Computed values

formula  space group  system  method  remark  result
monoclinic ZrO2  P21/c  Cl on O's site next to a vacancy of O, charge +2, spin 1/2, on the O site with 3 Zr at a mean 2.09 Å and the O site with 3 Zr at a mean 2.09 Å, about C1 symmetry, nucleus: Zr with 6 O at 2.03 to 2.29 Å and 1 Cl at 2.55 Å, 6.07 Å from the atom with the most spin  PBEsol on HSE06 geometries  not checked against measurements  ⁹¹Zr quadrupole coupling constant CQ -36.9 MHz
zircon-type ZrSiO4  -  complex of Y replacing Zr and N replacing O (Y_Zr–N_O), charge 0, spin 1, about Cs symmetry, nucleus: Zr with 7 O at 2.06 to 2.30 Å and 1 N at 2.26 Å, 2.26 Å from the atom with the most spin  r2SCAN on HSE06 geometries  -  ⁹¹Zr quadrupole coupling constant CQ -16.3 MHz; integrated spin magnetization in the atom's Voronoi volume -0.022 electrons
alpha-aluminum oxide  R-3c, no. 167  complex of Zr replacing Al and Hf replacing Al (Zr_Al–Hf_Al), charge -1, spin 1/2, about C1 symmetry, nucleus: Zr with 6 O at 2.08 to 2.23 Å, part of the defect and with the most spin  HSE06 hybrid DFT  not checked against measurements  ⁹¹Zr quadrupole coupling constant CQ 31.8 MHz; ηQ 0.69
m-hafnia  -  complex of a N interstitial and Zr replacing Hf (N_i–Zr_Hf), charge 0, spin 1/2, about C1 symmetry, nucleus: Zr with 7 O at 2.05 to 2.32 Å and 1 N at 2.73 Å, part of the defect, 2.73 Å from the atom with the most spin  DD-PBE0 on HSE06 geometries  this charge is never the stable one  ⁹¹Zr quadrupole coupling constant CQ -40.7 MHz; integrated spin magnetization in the atom's Voronoi volume 0.004 electrons
HfZrO4  Pc  Ga on Hf's site next to a vacancy of O, polar orthorhombic phase, Hf and Zr in alternate (001) planes, charge -2, spin 1/2, on the O site with 2 Hf and 1 Zr at a mean 2.11 Å, about C1 symmetry, nucleus: Zr with 7 O at 2.05 to 2.30 Å, with the most spin  r2SCAN on HSE06 geometries  not checked against measurements  ⁹¹Zr quadrupole coupling constant CQ 24.1 MHz
hexagonal lanthana  -  Zr replacing La (Zr_La), charge 0, spin 1/2, about Cs symmetry, nucleus: Zr with 5 O at 2.06 to 2.17 Å, part of the defect and with the most spin  r2SCAN on HSE06 geometries  not checked against measurements; this charge is never the stable one  ⁹¹Zr quadrupole coupling constant CQ -67.3 MHz
α-quartz silicon dioxide  -  complex of a K interstitial and Zr replacing Si (K_i–Zr_Si), charge 0, spin 1/2, about C1 symmetry, nucleus: Zr with 4 O at 1.98 to 2.03 Å, part of the defect and with the most spin  HSE06 hybrid DFT  not checked against measurements; this charge is never the stable one  ⁹¹Zr quadrupole coupling constant CQ -63.8 MHz; ηQ 0.71
AlN (aluminum nitride)  -  complex of Zr replacing Al and Ge replacing Al (Zr_Al–Ge_Al), charge -1, spin 1/2, about Cs symmetry, nucleus: Zr with 4 N at 2.01 to 2.28 Å and 1 Ge at 2.60 Å, part of the defect and with the most spin  HSE06 hybrid DFT  not checked against measurements  ⁹¹Zr quadrupole coupling constant CQ 38.1 MHz; ηQ 0.20